| Formula | Case | Functional | Remark | Result |
|---|---|---|---|---|
| non-crystalline Al₂O₃ carrying 7.2 OH per nm² of surface | surface O atom (bonded to H and 2 Al; donating an H bond to O; 2.6 Å below the adsorbate-free surface's top heavy atom) beside intact adsorbed ZrCl4, adsorbate coverage of 0.90 per nm² | HSE06 ΔSCF on r2SCAN+rVV10 geometries | its lab check passed, but had no case like this; one small patch, and a learned potential made the glass; the surface is metastable, as it has a lower form; a bond of the surface opens | binding energy Eb of the oxygen 1s level with respect to the vacuum level of the surface without adsorbates (calibrated to one measured line) 537.87 eV; EB(O 1s) − EB(substrate O 1s) 1.88 eV |
| monoclinic HfO₂(1̄11) hydroxylated to 2.3 bridged and 2.3 terminal OH groups/nm² | surface O atom (bonded to 3 Hf, and to Hf of the adsorbate; 1.3 Å below the adsorbate-free surface's top heavy atom) beside the adsorbed product of the step O-H* + HfCp(NMe2)3 → O-Hf(NMe2)3* + CpH, adsorbate coverage of 0.76 per nm² | HSE06 ΔSCF on r2SCAN+rVV10 geometries | its lab check passed, but had no case like this; the product may have lower forms | binding energy Eb of the oxygen 1s level with respect to the vacuum level of the surface without adsorbates (calibrated to one measured line) 535.15 eV; EB(O 1s) − EB(substrate O 1s) -0.05 eV |
| α-cristobalite SiO2(101) with 4.9 single silanols per nm² | O atom (in C4H12NO3Si; bonded to H and O; accepting 2 H bonds from O, donating an H bond to O) of the adsorbed product of the step O-SiMe2(NMe2)* + O3 → O-SiMe2(NMeCH2-OOOH)* (earlier: SiMe2(NMe2)2 binds at O-H and loses NMe2 as HNMe2), coverage 0.61 per nm² | r2SCAN ΔSCF on r2SCAN+rVV10 geometries | its lab check passed, but had no case like this; the product may have lower forms; less sure, as electrons probably drifted into a level that the hole pulls down | binding energy Eb of the oxygen 1s level with respect to the vacuum level of the surface without adsorbates (calibrated to one measured line) 539.63 eV; EB(O 1s) − EB(substrate O 1s) 1.66 eV; final-state contribution to the O 1s core-level shift relative to the substrate peak -0.31 eV |